compound	space group	method	average volume per atom [Å³ per atom]
niobium cobalt nickel silicide (Nb2CoNi2Si4)	P3m1, No. 156	vdW-DF-cx	14.4